First-principles data

- rhombohedral SnSb₂Se₂Te₂ (R3̄m), +0.8% biaxial strain in the (0001) plane: r²SCAN near-Fermi-level density of states (DOS, window half-width ≈ 0.2 eV) 0.329 states/eV per atom, strain energy Es 0.774 meV atom⁻¹, direction-averaged in-plane stress σip (positive for tension) 0.544 GPa
- monoclinic NbGaSe₄ (P2/m), +0.8% biaxial strain in the (100) plane: PBE+D3(BJ) near-Fermi-level density of states (DOS, window half-width ≈ 0.2 eV) 0.357 states/eV per atom, strain energy Es 0.836 meV atom⁻¹, direction-averaged in-plane stress σip (positive for tension) 0.739 GPa